| compound | system | theory | remark | transition level above valence band of InAs (+2/+1) [eV] | transition level above valence band of InAs (+1/0) [eV] | transition level above valence band of InAs (+1/-1) [eV] | transition level above valence band of InAs (0/-1) [eV] |
|---|---|---|---|---|---|---|---|
| In vacancy close to the interface between HfO2 and the In-terminated InAs(001) surface | 1.0 Å in from the HfO2-covered, cation-terminated bottom (001) surface of InAs, interface 2, site coordinated to 2 As and 2 O | TASK | one site in one model; one charge is only metastable; the defect moves or rebonds away from this site; the same calculation in HSE06 missed its lab check | -0.17 | 0.71 | 0.67 | 0.64 |